aqueous conversion of [Zn(C5H8NO2)(H2O)4]⁺ (octahedral, singlet, ligand bound by 1 amine N and 1 carboxyl O) to [Zn(C5H8NO2)(H2O)3]⁺ (trigonal bipyramidal, singlet, ligand bound by 1 amine N and 1 carboxyl O), balanced by liquid water; ligand, in any protonation state: L-prolinate by PBE0-D3(BJ)/SMD//B3LYP-D4 with no outer waters (remark: not checked against measurements) => standard Gibbs free energy change at 25 °C -1.1 kJ mol⁻¹
a single W adatom on one layer of pseudomorphic Pt on W(110) by DFT-PBEsol (remark: the same calculation in r2SCAN+rVV10 missed its lab check on metal adatoms; the added element's arrangement is assumed) => E_ads (vs. isolated atom, negative = bound) -5.946 eV
lone Mn atom on a free-standing graphene membrane with a 21.8° tilt grain boundary consisting of pentagons and heptagons by RPBE on r2SCAN+rVV10 geometries (remark: the same calculation in r2SCAN+rVV10 missed its lab check) => E_ads at the most favorable site, referenced to the isolated atom, positive for binding 0.30 eV, energy at the penetration transition state, referenced to the free atom 4.09 eV, relative energy of the deepest site (zero: adatom on pristine sheet) -0.54 eV, saddle-point energy for permeation through the sheet, relative to an adatom on the pristine sheet 3.85 eV
Be-doped rock-salt MgO (3 Be replacing Mg in 16 formula units), lowest arrangement found, stress-free, space group Cm, pseudocubic axes a ≤ b ≤ c by DFT (LDA) (remark: the same calculation in r2SCAN+rVV10 missed its lab check) => a-axis soft-mode frequency 386 cm-1, soft-mode frequency (E ∥ b) 418 cm-1, soft phonon frequency for polarization along c 418 cm-1, ratio of the soft-mode dielectric strength to the ionic permittivity along a 0.13, relative weight of the soft mode in the phonon part of the permittivity (E ∥ b) 0.08, soft-mode fraction of the ionic dielectric constant along c 0.08
ferroelectric lithium tantalate, Ar in an interstitial position by DFT-r2SCAN (remark: the spin is unsure; a lower state may be missing; the guest may have taken a host atom's site) => unpaired electron count at charge +4 0.0, unpaired electron count at charge +3 1, unpaired electron count at charge +2 0.0, unpaired electron count at charge 0 0.0, μ_Ar in the PAW sphere at defect charge state q = +3 0.00 Bohr magnetons
polar orthorhombic (Pca21) ZrO2 with Ti on 6.25% of the cation sites, (001) film at 0% biaxial strain, one quasi-random Zr30Ti2O64 cell by DFT (LDA) (remark: not checked against measurements) => tr(ε^S)/3 (static, relative) 26.6, film k value (static, out-of-plane, fixed strain) 27.6, direction-averaged optical permittivity 5.64, static dielectric tensor component ε11 at fixed strain, with 1 along the long axis a 22.7, static dielectric constant along b at fixed strain 29.3, clamped static relative permittivity along the polar axis c 27.6
HfSiO4 (I41/amd), vacancy of Si, net spin 1 μB at charge -1 and 2 μB at charge -2, in a metastable form at charge -2 by DFT-HSE06 (remark: one charge is never the lowest (negative U); a lower electronic state was found; such values missed their lab check) => structural relaxation energy of the q = -1 state from the atomic positions of the q = -2 state 1.16 eV, electron–phonon coupling strength (Huang–Rhys factor) in charge state -1, from the geometry of charge state -2 40, effective harmonic phonon energy of the q = -1 potential energy curve in the -1/-2 configuration coordinate diagram 23 meV, structural relaxation energy of the q = -2 state from the atomic positions of the q = -1 state 1.01 eV, electron–phonon coupling strength (Huang–Rhys factor) in charge state -2, from the geometry of charge state -1 37, effective harmonic phonon energy of the q = -2 potential energy curve in the -1/-2 configuration coordinate diagram 21 meV
non-crystalline In–Ga–Zn oxide with [In]:[Ga]:[Zn] = 1:1:2, Zn atom (bonded to 4 O; 3.69 Å from the defect) at interstitial H (charge -1; as a hydroxyl; nearest metals Ga at 2.4 Å, In at 2.7 Å, In at 2.8 Å, Zn at 3.0 Å and In at 3.0 Å) by DFT-r2SCAN (remark: not checked against measurements; a learned potential made the glass; it may ionize in a larger cell; metals trap two of the electrons, and in HSE06 such forms are almost never as stable as charge +1; includes a lasting rearrangement of the glass; without the cell's charged background, about 0.2 eV higher per unit of positive charge; with the core hole its sign may differ) => initial-state ΔBE(Zn 1s) vs. the Zn mean in the defect-free film 0.01 eV, initial-state chemical shift of the Zn 1s XPS binding energy from the same atom's defect-free value 0.22 eV
the reaction CCCCC* → CCCC* + C* on Al/Co-terminated CoAl(110) by r2SCAN+rVV10//rev-vdW-DF2 (remark: not checked against measurements; the slab's lower magnetic state isn't used) => reaction energy with each species adsorbed separately -0.38 eV
amorphous SiO2 of ordinary density, built by bond switching, one CO2 molecule, at one cell's lowest site, centred 3.04 Å from the nearest atom of the undisturbed glass, closest contact C to O 3.04 Å by PBE0-D3(BJ) on r2SCAN+rVV10 geometries (remark: not checked against measurements; the glass is a bond-switching model) => incorporation energy E_inc (free-gas reference, negative means bound) -0.49 eV
O vacancy with added 2 Cl near the interface of amorphous SiO₂ on amorphous InGaZnO₄ (model 2), 0.5 Å into the amorphous InGaZnO4 from interface 1 by DFT-r2SCAN (remark: one site in one model; includes a wider rearrangement of the stack; a lower structure may be missing; not checked against measurements) => ΔE_pass relative to Cl₂ molecules, EF at mid-gap of a-InGaZnO₄ (negative = exothermic) -2.43 eV, ΔE_rxn for passivation from 2 HCl releasing H₂ (exothermic negative), at mid-gap EF of amorphous InGaZnO₄ -0.50 eV
atomic oxygen adsorbed as a layer on Co/Si-terminated CoSi₂(110), 1.21 nm² cell by r2SCAN+rVV10//rev-vdW-DF2 (remark: not checked against measurements; the surface itself rearranges; lies above a mixture of thinner and denser layers in rev-vdW-DF2; may be too high, as it was run without spin) => average formation energy per adsorbate at a coverage of 7.4 nm⁻², relative to gas-phase O₂ -3.81 eV, average formation energy per adsorbate at a coverage of 12.4 nm⁻², relative to gas-phase O₂ -3.65 eV
amorphous In-Ga-Zn oxide (In:Ga:Zn = 1:4:1), random atom, defect-free by LAK ΔSCF on r2SCAN geometries (remark: not checked against measurements; a learned potential made the glass) => 1σ of the Zn 2p CLS (N = 4 sites) 0.30 eV
N atom adsorbed on the Si-terminated NbSi₂(10-12) surface by rev-vdW-DF2 (remark: the surface itself rearranges) => adsorbate net charge from Bader charge analysis -1.66 e, ΔWF on adsorption, 1.53 nm² per adsorbate -0.04 eV, wavenumber of the stiffest harmonic adsorbate mode 673 cm-1
a-InGaZnO₄ (6.9 OH/nm²), surface Zn atom (bonded to 4 O; 1.8 Å below the surface's top heavy atom; one of 2 alike) by HSE06 ΔSCF on r2SCAN+rVV10 geometries (remark: its lab check passed, but had no case like this; one small patch, and a learned potential made the glass; the surface is metastable, as it has a lower form) => ΔBE(Zn 2p3/2) vs. the substrate peak 0.41 eV
wet-etch step in which HF in water breaks the In-P bond of the InP cluster model In(OH)₂(H₂O)-PH₂, 3 further explicit waters, etchant at 1 mol/L, a path on which the metal first binds the new group by LC-ωPBE-D3(BJ)/SMD//B3LYP-D4 (remark: this method missed its lab check; the change with temperature is unreliable; the metal has fewer neighbors than in many solids, so may react far more easily than its film; the metal may hold too few waters; ωB97M-V's barriers on metals are below measured ones) => log10 of the pseudo-first-order Eyring rate constant per bond in s⁻¹ at 80 °C and 1 mol/L etchant 3.2